First-principles data

crystal & symmetry & functional & remark & result \\
\hline
tantalum disulphide (TaS2) & #205 & optB86b-vdW & - & DOS near E_F (about ±0.4 eV) 0.882 states/eV per atom \\
calcite-type indium(III) borate & - & DFT (r2SCAN) & - & CBM effective mass 0.44 m_0 \\
CrIn2TeO8 & #65 & PET-OMat-S (machine-learned potential) & - & shear modulus (VRH average) 66.89 GPa; E_VRH 175.4 GPa; polycrystalline Poisson's ratio ν (Hill average) 0.311; isotropic aggregate V_P 6.337 km s⁻¹; transverse acoustic velocity v_T in polycrystalline form 3.316 km s⁻¹; Debye temperature from elastic constants 479.5 K \\
SrCu2O3 (strontium copper oxide) & #59 & PBEsol+DMFT & - & largest lasting magnetic moment of any d shell in the paramagnetic regime 0.791 Bohr magnetons; largest equal-time local magnetic moment of any d shell 0.919 Bohr magnetons \\
intermetallic BaCaIr3Rh & #166 & SG4 & - & DOS near E_F (about ±0.4 eV) 1.077 states/eV per atom \\
MgCdO2 & P4/nmm & DFT (r2SCAN) & - & crystallographic density D_x 6.132 g/cm3; nearest-neighbor distance averaged over all atoms 2.117 Å; cell length a 3.192 Å; c-axis lattice parameter 8.969 Å; average distance from the Mg site to its 6 nearest neighbors 2.201 Å \\
GaSiO3 & P-31m & LAK & doubtful: the cell may not be fully relaxed & hole conductivity effective mass (directional harmonic mean) 0.618 m_0 \\
CrBrI2 & Amm2 & r2SCAN+rVV10 & not the ground state; doubtful & hole conductivity effective mass (directional harmonic mean) 1.219 m_0 \\